## hydrogenated a-SiC containing 42 atom % H (Si40C44H60 supercell), reaction Si-H + NH3 → Si-NH2 + H2 of one molecule with one Si-H bond, at one 1.5 Å bond picked for a low transition state, with the attacked Si bonded to 1 H and 3 C, and the leaving H to 1 Si, before the molecule comes
r2SCAN+rVV10 results
remark: the glass is a bond-switching model
Bader effective charge of the Si being attacked: 2.70 e
QTAIM charge of the leaving H atom: -0.67 e

## bismuth cluster (n = 2) on a graphene support, minimum-energy configuration found, non-reacted with the surface
r2SCAN+rVV10 results
remark: this method missed its lab check
E_b = [n E_adatom/slab − E_cluster/slab − (n − 1) E_slab]/n: 1.12 eV
energy cost of splitting off one atom as an isolated adatom: 2.23 eV
average energy per atom needed to remove all atoms of the cluster from the surface to vacuum as free atoms: 1.30 eV

## interstitial oxygen in low-density amorphous InGaZnO4 (5.24 g/cm³), at a site where it rests at charge 0 as a peroxide ion, with O bonded to Ga at 1.99 Å, In at 2.21 Å, and O bonded to Zn at 2.07 Å, In at 2.25 Å, Zn at 2.29 Å, Fermi level at the conduction band minimum, against ½O2
hybrid DFT (HSE06) results
remark: a learned potential made the glass; not checked against measurements, and a related check on crystals missed; one site in one model; includes a lasting rearrangement of the glass
ΔE_f (charge -2): -1.44 eV

## Al1 Li2 Pd1 (F-43m)
r2SCAN + spin-orbit coupling + Boltzmann transport results
remark: the same calculation in r2SCAN missed its lab check
electron mean free path λ at 295 K, from the ρλ product and the phonon-limited resistivity: 11.0 nm
electronic mean free path at 295 K, weighted by contribution to the current: 11.6 nm

## hydroxylated monoclinic HfO2(-111), with 2.3 terminal OH and 2.3 bridging OH per nm², Hf atom (in Cl3Hf; bonded to 3 Cl, and to 3 O of the surface) of the adsorbed product of the step O-H* + HfCl4 → O-HfCl3* + HCl, coverage 0.76 per nm²
HSE06 ΔSCF on r2SCAN+rVV10 geometries results
remark: its lab check passed, but had no case like this; its calibration, in a metal, may not carry over; the product may have lower forms; less sure for a transition metal in a compound
Hf 4f7/2 binding energy (referenced to the vacuum level of the adsorbate-free surface, calibrated to one measured line): 21.99 eV

## SiClF3(ads) → SiClF2(ads) + F(ads) on hexagonal MoSi2(10-11) (Si termination)
optB88-vdW//rev-vdW-DF2 results
remark: not checked against measurements
ΔE of reaction with adsorbates at infinite separation: -0.26 eV

## B2 ScCu (Pm-3m), r2SCAN-optimized geometry
PBEsol + Boltzmann transport with a constant mean free path results
remark: the same calculation in r2SCAN missed its lab check
ordinary low-field Hall coefficient R_H at 295 K (negative for electrons): 0.585 ×10⁻¹⁰ m³/C

## As1 Ge1 Se1 (Pnna), P_i
hybrid DFT (HSE06) results
remark: a lower state may be missing; the guest may have taken a host atom's site; a charge may not be stable; this method missed its lab check
ε(+3/+2) − E_v: 0.22 eV
E_c − ε(+3/+2): 2.09 eV